DFT results

compound & space group & system & functional & remark & result \\
\hline
Zn2AsI & P3m1 & (11-20) surface, 4.2 Å film & HSE06@PBE & - & calculated smallest direct gap 3.681 eV \\
NaGaF4 & Cmcm & - & r2SCAN meta-GGA & - & formation energy -2.97 eV per atom \\
CaF2-type CoSi$_2$ & - & substitutional Sn impurity at the Si site, 1 in 16 & DFT (PBE) & doubtful: it includes the strain energy of another functional's geometry & substitution energy 2.11 eV \\
Mg6TeSeO12 & R-3 & - & rSCAN & - & calculated band gap 3.19 eV \\
In3NP2 & P3m1 & (11-20) surface, 3.9 Å film & r2SCAN meta-GGA & - & ionization energy 5.65 eV \\
C2 Hf1 Zr1(11$\bar{2}$0) slab & P$\bar{6}$m2, No. 187 & 8.3 Å film & DFT (PBEsol) & - & surface energy 3.63 J/m² \\
Ag1 Hf2(001) slab & I4/mmm, No. 139 & 17.7 Å film & DFT (PBEsol) & - & mean distance to the nearest neighbour 2.956 Å; distance between the film's outermost nuclei 15.55 Å; shortest distance between two atoms 2.940 Å \\
Si(111) slab & - & 18.8 Å film, hydrogen-capped & DFT (PBEsol) & - & distance between the film's outermost nuclei other than H 16.43 Å; shortest distance between two atoms other than H 2.348 Å \\